Calculated properties

Within harmonic transition-state theory on rev-vdW-DF2, the reaction Co(cyclo[CCHCHCHCH])(CO)2* → Co(CO)2* + cyclo[CCHCHCHCH]* on Co/Si-terminated CoSi2(110) (remark: this method missed its lab check on barriers) is found to have a log₁₀ of the forward rate constant kf (s⁻¹) at 200 °C of 5.4, a log₁₀ of the forward rate constant kf (s⁻¹) at 300 °C of 6.9, a log₁₀ of the forward rate constant kf (s⁻¹) at 400 °C of 8.1 and a log10 of the reverse rate constant in s⁻¹ at 300 °C, per site at unit coverages of 7.7.
the reaction H2O* + Cl* → HCl* + OH* on Mo(110) precovered with 5.3 Cl per nm² (1.12 nm² cell) was studied in harmonic transition-state theory on optB88-vdW//rev-vdW-DF2 (remark: the same calculation in rev-vdW-DF2 missed its lab check on clean surfaces' barriers; the layer rearranges into a higher form than its reference, and a lower one may exist; the saddle has no imaginary mode on a rigid slab), where its log10 of the forward rate constant in site⁻¹ s⁻¹ at 200 °C and unit coverages equals 3.3, its log10 of the forward rate constant in site⁻¹ s⁻¹ at 300 °C and unit coverages equals 5.0 and its log10 of the forward rate constant in site⁻¹ s⁻¹ at 400 °C and unit coverages equals 6.2.